Computed values

formula  symmetry  system  method  remark  result
chalcopyrite CdSnAs2  -  -  PET-MAD scaled to r²SCAN+rVV10, in a cluster expansion on structures that the potential relaxed and DFT didn't  -  antisite concentration at 1000 K from a DFT-scaled cluster expansion of a machine-learned potential 0.1 %; complete disordering temperature (MLIP-based cluster expansion, scaled to DFT) 1529 K; ordering energy ΔE_ord (CE of a machine-learned interatomic potential, with scaling to DFT) 77 meV per atom; order-disorder temperature TOD 1506 K
Ti3O2F5  Immm, No. 71  pair: F O  PET-OMATPES scaled to r²SCAN, in a cluster expansion on structures that the potential relaxed and DFT didn't  -  antisite concentration at 1000 K from a DFT-scaled cluster expansion of a machine-learned potential 0.3 %; ordering energy ΔE_ord (CE of a machine-learned interatomic potential, with scaling to DFT) 169 meV per atom
Mg2CdF6  R-3, No. 148  pair: Cd Mg  PET-MAD, in a cluster expansion on structures that the potential relaxed and DFT didn't  not scaled to DFT  antisite concentration at 1000 K from a DFT-scaled cluster expansion of a machine-learned potential 66.7 %; ordering energy ΔE_ord (CE of a machine-learned interatomic potential, with scaling to DFT) 1 meV per atom